crystal, symmetry, system, theory, result
BaF₄La₂O₂, I4/mmm, -, DD-r²SCANH with spin-orbit coupling, theoretical band gap 7.42 eV
potassium hafnium iodide K₂HfI₆, R3̄, -, r²SCAN+rVV10, formation energy -1.34 eV per atom
barium palladium germanide BaPd₂Ge₂, I4/mmm, -, r²SCAN+rVV10, theoretical band gap 0.00 eV
Zr₂Co₂In intermetallic, P4/mbm, (201) facet, "PET-MAD, on a structure that it relaxed and DFT didn't", "adsorption energy of N by a learned potential, which relaxed the structure -1.42 eV"